Computed values

Q: What does DFT-LDA give for CN$_{2}$Ti$_{3}$(10$\bar{1}$0) (space group P$\bar{3}$m1) (d$_{slab}$ = 5.2 Å)?
A: The electron work function is 4.05 eV.

Q: What does B3LYP give for Cd$_{3}$HgTe$_{5}$Zn (space group P1)?
A: The calculated bandgap is 1.57 eV.

Task: estimate the rev-vdW-DF2 result for fluorite-type Al$_{2}$Cu.
Answer: DOS within ~0.2 eV of E$_{F}$ 0.280 states/eV per atom and mean Fermi velocity ⟨v$_{F}$⟩ 11.50 10⁵ m/s

Task: estimate the DFT (PBE) result for N$_{2}$SnZn(11$\bar{2}$0) (space group P$\bar{6}$m2) (d$_{slab}$ = 3.7 Å).
Answer: DOS within ~0.2 eV of E$_{F}$ 0.234 states/eV per atom

Task: estimate the DFT-LDA result for an atomically thin sheet of 3R-MoS$_{2}$ (3 layers thick).
Answer: cleaving energy 0.38 J/m^2

Q: What does LDA+U give for CuO$_{2}$Sn (space group P4mm)?
A: The DOS within ~0.2 eV of E$_{F}$ is 0.432 states/eV per atom and the mean Fermi velocity ⟨v$_{F}$⟩ is 3.347 10⁵ m/s.

Task: estimate the rev-vdW-DF2 result for BAs (space group P3m1).
Answer: m$_{e}$* 0.33 mₑ

Q: What does HSE06 hybrid DFT give for S$_{2}$Se$_{2}$SnZr (space group P3m1)?
A: The calculated max. energy gap near E$_{F}$ is 1.175 eV and the calculated gap between the highest occupied and lowest unoccupied levels is 1.175 eV.

Q: What does LAK give for AsMo$_{2}$P$_{3}$ (space group Cm) (remark: doubtful: it includes the strain energy of another functional's geometry)?
A: The ΔH$_{f}$ is -0.30 eV per atom.

Task: estimate the DFT (PBEsol) result for CdMg$_{3}$Te$_{4}$ (space group Pm).
Answer: volumetric mass density 4.301 g cm⁻³, mean distance to the closest neighbouring atom 2.789 Å, lattice parameter a 7.442 Å, unit-cell edge length b 4.570 Å, lattice parameter c 7.898 Å and lattice parameter β (conventional cell) 90.01 degrees

Task: estimate the rVV10 result for Sb incorporated on the S sublattice (next to 3 Nb) in MoNbS$_{4}$ (space group P$\bar{6}$m2) (2.78% Sb-doped) (remark: doubtful: the average over energy may be far from the value at the Fermi level itself, and can even change the other way).
Answer: DOS within ~0.4 eV of E$_{F}$ 0.355 states/eV per atom

Q: What does optB86b-vdW give for GeNi$_{2}$Si(010) (space group Pmc2$_{1}$) (d$_{slab}$ = 11.3 Å)?
A: The DOS within ~0.2 eV of E$_{F}$ is 0.517 states/eV per atom.

Task: estimate the DFT (PBEsol) result for the (100) surface of Fe2ZrSi2 (space group I4/mmm) (5.7 Å film) (remark: doubtful).
Answer: surface formation energy 2.94 J/m^2

Q: What does PET-OMat-S+D3(BJ) (machine-learned potential) give for a neutral Ge interstitial in Ca2Ge (space group I4/mmm) (under +1.5% of biaxial strain in the (001) plane, 24-atom cell, Ca-rich)?
A: The formation enthalpy is 1.77 eV.

Task: estimate the DFT-LDA result for Te incorporated on the I sublattice in ISe$_{8}$Ta$_{2}$ (space group I422) (1 of 4 replaced) (remark: doubtful: it includes the strain energy of another functional's geometry).
Answer: ΔE$_{sub}$ 1.65 eV

Q: What does DFT (PBE) give for the (010) surface of PdNiSi2 (space group P21/m) (5.1 Å film)?
A: The electron work function is 4.53 eV.